Computed values

Compound, Space group, System, Theory, Remark, Semilocal ionisation potential IP = E_vac − EV [eV], Electron affinity (semilocal DFT) [eV]
β-GaO(OH), -, (100) surface, r²SCAN+rVV10, -, 7.44, 3.17
ordered Zr0.75Ti0.25O2(010) surface, P1, -, r²SCAN+rVV10, -, 7.95, 4.27
scandium molybdenum oxide (Sc2MoO6), P321, "(10-10) surface, against: CdTe", r²SCAN+rVV10, a learned potential puts a cut that couldn't be used 0.10 J/m² lower, 8.41, 5.73
monoclinic TbO(OH), -, "(001) surface, atoms: as cut, against: GaAs", r²SCAN+rVV10, 4f levels left out, 7.92, 3.44
BaSrZnWO6(100) surface, F-43m, against: InP, r²SCAN+rVV10, about 1.1 eV more on a face of like energy; the crystal distorts in a learned potential, 4.44, 1.10
potassium lithium bismuth sulfide (KLiBi2S4), R-3m, (01-18) surface, r²SCAN+rVV10, -, 4.77, 2.99
lead zirconium oxide (PbZrO4), P2/c, (010) surface, r2SCAN, -, 7.24, 4.94
zirconium tin oxide (ZrSnO4), P2/c, (11-1) surface, r²SCAN+rVV10, about 0.5 eV less on a face of like energy, 7.77, 3.61